At the r2SCAN meta-GGA level, LaMn2AsN2 (P2_1/m) shows a largest sphere-integrated spin magnetisation of 1.35 μB.